r²SCAN on HSE06 geometries gives S on the O site adjacent to a missing O atom in monoclinic HfO2 (charge -1, spin 1/2, on the O site with 3 Hf at a mean 2.08 Å and the O site with 3 Hf at a mean 2.08 Å, about C1 symmetry, nucleus: O with 4 Hf at 2.14 to 2.26 Å, 2.14 Å from the atom with the most spin) (remark: this charge is never the stable one; in a test radical the isotropic part was over 25% off the all-electron value) an isotropic ¹⁷O HFCC of -7.86 MHz and a ¹⁷O dipolar hyperfine coupling T (A∥ = a_iso + 2T) of -6.14 MHz.